Calculated properties

[HISS] near-interfacial O_i defect in an a-HfO₂/a-In₃GaZn₂O₈ stack, 1.4 Å into the amorphous HfO2 from interface 2, bonded to 2 Hf + 1 O at charge 0, bonded to 2 Hf + 1 Zn at charge -2, Fermi level at the VBM of amorphous In3GaZn2O8, against O2 molecules (remark: one site in one model; the defect moves or rebonds away from this site; not converged with the cell's size; not checked against measurements): E_f (q = -1) = 4.13 eV, E_f (q = -2) = 5.57 eV
[RPBE ΔSCF on r2SCAN+rVV10 geometries] bare Rh(111) slab, Ru atom (bonded to 6 C, and to 4 Rh of the surface) of intact adsorbed RuCp2, coverage 1.01 per nm² (remark: not checked against measurements; partly dissociated, with a bond stretched by over 18%; at best metastable, as a reacted form is lower; less sure for a transition metal in a compound): core-level Ru 3d5/2 binding-energy shift (relative to Ru bonded to 10 C in gaseous RuCp2, after adding the adsorbate-free surface's work function) = -0.94 eV